Simulation summary

r2SCAN molecular dynamics predicts that the recoil ejection of NH3 from the surface of non-crystalline Si<sub>3</sub>N<sub>4</sub> with NH<sub>2</sub> and NH, rearranged, then with added HF at an areal density of 5.2 nm⁻² (NH<sub>3</sub> with no covalent bonds to the surface and its N 2.21 Å below the highest atom, kicked as a whole along the outward normal with 0.5899 eV, 1.16 nm² cell, 0 K, single trajectory) (remark: may be off, as the trajectory didn't conserve energy well; a learned potential made the glass) has a peak restoring force F<sub>max</sub> on NH<sub>3</sub> of 0.23 eV/Å, a distance risen by the NH<sub>3</sub> when the restoring force peaks of 0.85 Å, a polar angle of the NH<sub>3</sub> flight direction upon escape from the surface of 24 °, an E<sub>∥</sub> of NH<sub>3</sub> as it clears the surface of 0.04 eV, a rotational and vibrational kinetic energy of NH<sub>3</sub> on leaving the surface of 0.04 eV and a kinetic energy of the substrate when the NH<sub>3</sub> group clears the surface of 0.02 eV.